Formula; Symmetry; System; Functional; Remark; Result
beta-AgGaO₂; -; -0.5% biaxial strain in the (100) plane; DFT (r2SCAN); -; "optical transition energy (median) 6.727 eV; E_strain 0.192 meV/atom; half-trace of the in-plane stress tensor (compression negative) -0.391 GPa"
trigonal Rb₂NaCoH₆; P3̄m1; -; DFT (r2SCAN); -; optical transition energy (median) 6.837 eV
hexagonal SnTe; P6₃/mmc; started as wurtzite; OFR2; -; optical transition energy (median) 1.592 eV
SeO2; P42/mbc; -; rev-vdW-DF2; -; optical transition energy (median) 6.203 eV
hexagonal Xe; P6₃/mmc; -; DD-r2SCANH; doubtful: the result may owe much to the strain of another method's geometry; optical transition energy (median) 14.07 eV
orthorhombic CaZrO₃; -; -; DFT (r2SCAN); -; optical transition energy (median) 8.755 eV
Sr3Ga3Si2SbO14; P321; -; DFT (PBEsol); -; optical transition energy (median) 10.13 eV
orthorhombic Cd₂Pb₂SeTe₃; Amm2; -; HSE06+BSE; -; optical transition energy (median) 3.530 eV